Computed values

Compound & Symmetry & Case & Theory & Result \\
\hline
beta-Sn & No. 141 & - & revTPSS & electronic density of states near the Fermi level (within about 0.2 eV) 0.479 states/eV per atom; average band velocity magnitude at E$_F$ 12.78 10⁵ m/s \\
NiPtTe$_2$ & No. 160 & under biaxial strain of +1.6% in the (0001) plane & PBEsol & electronic density of states near the Fermi level (within about 0.2 eV) 0.521 states/eV per atom; average band velocity magnitude at E$_F$ 6.740 10⁵ m/s; strain energy E$_s$ 5.045 meV atom⁻¹; mean in-plane stress σ$_∥$ (positive = tensile) 2.453 GPa \\